First-principles data

ScNi6Ge4 (P-6m2) by r2SCAN (remark: metallic, and in good metals electrons carry most of the heat) → B/G ratio 2.96, vl 5.55 km s⁻¹, sound velocity vT (shear mode) 2.68 km s⁻¹, average speed of sound 3.01 km s⁻¹, Debye temperature θD 380 K, κL,min 1.1 W m⁻¹ K⁻¹
ClGdO₃Se (Pnma) by r2SCAN → B/G ratio 2.09, vl 3.79 km s⁻¹, sound velocity vT (shear mode) 2.05 km s⁻¹, average speed of sound 2.29 km s⁻¹, Debye temperature θD 255 K, κL,min 0.61 W m⁻¹ K⁻¹
B₂O₆Sr₂Zn (C2/m) by r2SCAN → B/G ratio 2.22, vl 6.04 km s⁻¹, sound velocity vT (shear mode) 3.21 km s⁻¹, average speed of sound 3.58 km s⁻¹, Debye temperature θD 474 K, κL,min 1.4 W m⁻¹ K⁻¹
GeP4 (P21/c) by r2SCAN (remark: metallic, and in good metals electrons carry most of the heat) → B/G ratio 2.02, vl 4.62 km s⁻¹, sound velocity vT (shear mode) 2.52 km s⁻¹, average speed of sound 2.81 km s⁻¹, Debye temperature θD 310 K, κL,min 0.74 W m⁻¹ K⁻¹